Crystal, Symmetry, Case, Theory, Remark, Transverse orbital magnetoresistance Δρ/ρ at Bλ = 100 T nm (averaged over three axes) [%], Transverse orbital magnetoresistance Δρ/ρ at Bλ = 1000 T nm (averaged over three axes) [%], "Longitudinal orbital magnetoresistance Δρ/ρ at Bℓ = 100 T nm, averaged over three axes [%]", "Longitudinal orbital magnetoresistance Δρ/ρ at Bℓ = 1000 T nm, averaged over three axes [%]"
Mg₃Pt, #185, relaxed using the r2SCAN functional, LAK + Boltzmann transport with a constant mean free path, not checked against measurements, 10, 150, 4.2, 45